First-principles data

Compound	Space group	Functional	Result	measured
Ta3Os2Si3	Cmcm	DFT-r2SCAN	density ρ 13.90 g/cm^3; formation energy with respect to competing phases 87 meV/atom; cohesive energy Ec 7.29 eV atom⁻¹; D(EF) 0.41 per eV per atom	-
CoO	P4/nmm	r²SCAN+U+rVV10	density ρ 5.62 g/cm^3; formation energy with respect to competing phases 303 meV/atom	CoO (CoO(I), NaCl structure, Fm-3m): density 6.4 g/cm³